We ran rev-vdW-DF2 on an ordered monolayer of the carboxylic acid C7H6O2 (R-COOH → RCOO* + ½ H2, R = phenyl) on clean aluminum (111) surface (areal density 4.84 nm⁻², 2-molecule supercell) and found that its number of adsorbate–surface bonds averaged over the molecules is 2 per molecule and its average O–Al bond length (molecule–surface) is 1.91 angstrom.
We ran rev-vdW-DF2 on an ordered monolayer of the sulfonic acid C6H6O3S (R-SO3H → RSO3* + H*, R = phenyl, H* on a surface anion) on Al2O3(1-102) (α phase, clean surface) (areal density 4.11 nm⁻², 2-molecule supercell) and found that its number of adsorbate–surface bonds averaged over the molecules is 2 per molecule and its average O–Al bond length (molecule–surface) is 1.92 angstrom.
When an ordered monolayer of the thiol C6HF5S (R-SH → RS* + ½ H2, R = pentafluorophenyl) on bare Ir(111) (2.62 molecules per nm², 1 per cell) is calculated with rev-vdW-DF2 (remark: a ring has leant over, and binds through its carbons), the number of adsorbate–surface bonds averaged over the molecules is 6 per molecule, the average C–Ir bond length (molecule–surface) is 2.14 angstrom and the average S–Ir bond length (molecule–surface) is 2.55 angstrom.
We ran rev-vdW-DF2 on an ordered monolayer of the carboxylic acid C8H8O2 (R-COOH → RCOO* + ½ H2, R = benzyl) on bare Mo(110) (4.09 molecules per nm², 2 per cell) (remark: a carboxylate has bent over, and binds through its carbon too) and found that its number of adsorbate–surface bonds averaged over the molecules is 6 per molecule, its average O–Mo bond length (molecule–surface) is 2.18 angstrom and its average C–Mo bond length (molecule–surface) is 2.43 angstrom.
We ran rev-vdW-DF2 on an ordered monolayer of the amine C6H7N (R-NH2 → RNH2*, R = phenyl) on clean platinum (111) surface (areal density 5 nm⁻², 2-molecule supercell) (remark: not every molecule is bonded to the surface) and found that its number of adsorbate–surface bonds averaged over the molecules is 0.5 per molecule and its d(N_mol–Pt_surf) is 2.17 angstrom.
We ran rev-vdW-DF2 on an ordered monolayer of the thiol C6HF5S (R-SH → RS* + H*, R = pentafluorophenyl, H* on a surface anion) on clean monoclinic HfO2(001) (areal density 3.79 nm⁻², 2-molecule supercell) and found that its number of adsorbate–surface bonds averaged over the molecules is 1.5 per molecule and its average S–Hf bond length (molecule–surface) is 2.70 angstrom.